Simulation summary

TiN(111) + 1 ML O (next-layer N sites) + 1/3 ML H (on O), reaction [C5H13O2Si]* + Ru(tmm)(CO)3 → [C5H13O2Si]Ru(tmm)(CO)2* + CO (Ru(tmm)(CO)3 = tricarbonyl(trimethylenemethane)ruthenium) at a full inhibitor layer of trimethoxy(propyl)silane (bound by Si(nPr)(OMe)3 + H* → SiC5H13O2* + CH4O; 1.8 per nm²), 1.62 nm² slab cell, gas phase at 10 Pa / transition-state theory on optB88-vdW//r²SCAN+rVV10 (remark: not checked against measurements; with estimated vibrations) / log10(net TOF / s⁻¹) at 150 °C, without competing reactions -15.4 / log10(net TOF / s⁻¹) at 250 °C, without competing reactions -12.5 / log10(net TOF / s⁻¹) at 350 °C, without competing reactions -10.5
a-In–Ga–Zn–O with cation ratio In:Ga:Zn = 2:1:2, Ga atom (bonded to 4 O; to 5 O without the defect; 3.04 Å from the defect) at interstitial H (charge -1; as a hydroxyl; nearest metals Zn at 2.5 Å, In at 2.7 Å, Ga at 2.7 Å, Ga at 2.9 Å and Ga at 3.0 Å) / r²SCAN (remark: not checked against measurements; a learned potential made the glass; it may ionize in a larger cell; metals trap two of the electrons, and in HSE06 such forms are almost never as stable as charge +1; includes a lasting rearrangement of the glass; without the cell's charged background, about 0.2 eV higher per unit of positive charge; with the core hole its sign may differ) / initial-state Ga 1s core-level shift (CLS) from the mean Ga binding energy in the defect-free film 0.72 eV / change in the atom's initial-state Ga 1s binding energy on introducing the defect 0.52 eV
the reaction N2O* → N2* + O* on Ru(0001) precovered with 1.9 (EtCp) per nm², 1.59 nm² cell / optB88-vdW//rev-vdW-DF2 (remark: the same calculation in rev-vdW-DF2 missed its lab check on clean surfaces' barriers; the barrier may be too high, as the path starts above the reactants' lowest state; the saddle has no imaginary mode on a rigid slab; the saddle is mainly another motion than the bond's breaking; the clean surface's value is doubtful; the clean surface's cell may differ in width) / transition-state destabilization relative to the clean surface, both energies referenced to the gas (positive = less stable) 0.10 eV
pristine iridium (111) substrate, surface Ir atom (bonded to 9 Ir, and to Si of the adsorbate; 0.1 Å above the adsorbate-free surface's top heavy atom) beside reacted SiHCl3 (split into Cl2Si (on Ir), H (on Ir) and Cl (on Ir)), coverage 0.98 × 10¹⁴ cm⁻² / r²SCAN ΔSCF on r²SCAN+rVV10 geometries (remark: its lab check passed, but had no case like this; other products may be lower) / Fermi-referenced Ir 4f7/2 XPS binding energy calibrated to a single measured peak 60.50 eV / Ir 4f7/2 core-level shift with respect to the substrate line -0.31 eV / initial-state contribution to the Ir 4f7/2 core-level shift relative to the substrate peak -0.48 eV / final-state relaxation term in BE(Ir 4f7/2) − BE(substrate Ir 4f7/2) 0.17 eV
alpha-Si3N4 (space group P31c), Bi on Si's site, on the 6c site with 4 N neighbours at a mean 1.74 Å / HSE (remark: a charge may not be stable; a further charge may be stable; the carriers may be the host's own; this method missed its lab check) / lower end of the stable charge-state range -5 e
*CH3CH(CH3)NC(CH3)NC(CH2)CH3 → *CH3CH(CH2)NC(CH3)NC(CH2)CH3 + *H over Cu(111) / harmonic transition-state theory on rev-vdW-DF2 (remark: this method missed its lab check on barriers) / log10 of the forward rate constant in s⁻¹ at 200 °C -0.1 / log10 of the forward rate constant in s⁻¹ at 300 °C 2.1 / log10 of the forward rate constant in s⁻¹ at 400 °C 3.6 / base-10 logarithm of the per-site reverse rate constant in s⁻¹ at 300 °C and unit coverages 7.4
cobalt aluminide (space group Pm-3m, No. 221), randomly distributed Al_Co substitutional defects, concentration 6% on the cobalt sublattice, 2.8 per 100 sites overall / GGA-PBEsol / minimum Co–Co nearest-neighbor distance 2.77 Å / minimum interatomic distance r_min for Co-Al pairs 2.35 Å / minimum Al–Al nearest-neighbor distance 2.51 Å
bare InP(001)(2×4) mixed-dimer surface, neutral Te atom on P's site, 2.77 nm² surface cell / RPBE//r²SCAN+rVV10 (remark: r2SCAN+rVV10 missed its lab check) / segregation energy from the seventh atomic layer to the top atomic layer (negative if favourable) -0.99 eV / segregation energy from the seventh atomic layer to the third atomic layer (negative if favourable) -0.56 eV / segregation energy from the seventh atomic layer to the fifth atomic layer (negative if favourable) -0.16 eV